First-principles data

Within r2SCAN+rVV10, Ac11RaSb4Te8 (space group Pmmm) is found to have a crystal density of 7.63 g/cm3, an E_hull (compound itself excluded from the hull) of 17 meV atom⁻¹, a cohesive energy Ec of 4.85 eV per atom and a density of states at the Fermi level of 0.43 per eV per atom.
Within r2SCAN meta-GGA, the (01-12) surface of PbMg8Si7F48 (space group R-3) (remark: may be polar) is found to have a surface energy of 0.70 J/m2.
WMgN2 (space group P21/m) was studied in r2SCAN meta-GGA, where its crystal density equals 9.82 g/cm3, its E_hull (compound itself excluded from the hull) equals 240 meV atom⁻¹, its cohesive energy Ec equals 5.65 eV per atom and its density of states at the Fermi level equals 0.23 per eV per atom.
VFeLiO4 (space group Imma) was studied in r2SCAN+U, where its ΔHf equals -2.15 eV per atom.
Be5Pd2Rh4 (space group I4mm) was studied in r2SCAN meta-GGA, where its magnetization M equals 0.00 μB per atom.
WAgO3 (space group Pm-3m) was studied in r2SCAN meta-GGA, where its bulk modulus B equals 245 GPa.
Hf2TlGeTe2 (space group P63/mmc) (face: (0 0 1)) was studied in r2SCAN+rVV10, where its area-weighted mean surface energy from the Wulff construction equals 0.65 J/m2, its area fraction of the dominant facet family in the Wulff shape equals 47 %, its equilibrium crystal shape (ECS) flatness equals 1.99, its Wulff shape elongation equals 1, its formation energy of a 5-nanometer particle equals -0.599 eV per atom and its {0001} Wulff area fraction equals 47 %.
Within r2SCAN+rVV10, Bi3Sr5 (space group P63/mcm) is found to have a bulk modulus B of 31 GPa.
Within HSE06 hybrid DFT, Ti4YSrBaRbO12 (space group P2/c) is found to have a calculated band gap Eg of 5.89 eV.
Within r2SCAN meta-GGA, FePd6Cu (space group Fm-3m) is found to have a largest site-resolved magnetic moment of 3.55 μ_B, a volume magnetization μ0M of 0.54 T, a magnitude of the spin polarization at the Fermi level of 49 % and an energetic preference for ferromagnetism over the lowest-lying alternative ordering of 86 meV per magnetic atom.
ordered Ga0.5Al1.5Te3(1 1 -2) (space group P1) was studied in r2SCAN+rVV10, where its surface energy equals 0.49 J/m2.
Ta12BaS8 (space group C2) was studied in r2SCAN meta-GGA, where its specific surface energy of the easiest face in its most favourable termination equals 0.22 J/m2 and its work function Φ for the most stable facet and termination equals 4.88 eV.